{"formula": "ordered Hg0.75Zn0.25Te", "sg": "Pm, no. 6", "case": "-3.6% axial strain along [100] at fixed cross-section", "xc": "r²SCAN", "remark": "doubtful: the gap is so narrow that the bands may be crossed or inverted", "calculated smallest direct gap [eV]": 0.138}
{"formula": "Pt4S3O", "sg": "I-42m, no. 121", "xc": "PBEsol", "shear modulus (Hill average) [GPa]": 34.33, "Young's modulus (Hill average) [GPa]": 95.94, "highest zone-centre vibration of the computed cell [cm⁻¹]": 513.3, "energy of mixing from PtS and PtO in the P42/mmc structure [meV/atom]": 14.62, "Poisson's ratio (Hill average)": 0.397}
{"formula": "ordered K0.5Na0.5ZnP", "sg": "P4mm, no. 99", "xc": "r²SCAN", "remark": "doubtful", "mean electronic relative permittivity": 7.497, "long-wavelength refractive index (mean over directions)": 2.738}
{"formula": "CaIrRh", "sg": "Imma, no. 74", "xc": "r²SCAN", "density of states within about 0.2 eV of the Fermi level [states/eV per atom]": 0.852, "Drude plasma energy (mean over directions) [eV]": 4.270, "resistivity times mean free path, ρλ (mean over directions) [10⁻¹⁶ Ω m²]": 12.59}
{"formula": "ordered Hf0.5Zr0.5Mn2", "sg": "F-43m, no. 216", "case": "uniaxial strain ∥ [110]: +1%", "xc": "HSE06", "remark": "doubtful", "volume [Å³ per atom]": 18.3}
{"formula": "NiAs-type IrSn", "xc": "HSE06", "remark": "without LO-TO splitting", "highest zone-center phonon frequency [cm⁻¹]": 175}
{"formula": "NiPt3Co4", "sg": "C222, no. 21", "xc": "LDA", "calculated band gap [eV]": 0.00}
{"formula": "Sc6AlN7", "sg": "Immm, no. 71", "case": "biaxially strained by +1.6% in the (001) plane, cell otherwise fixed", "xc": "HSE06", "remark": "without LO-TO splitting", "highest zone-center phonon frequency [cm⁻¹]": 712}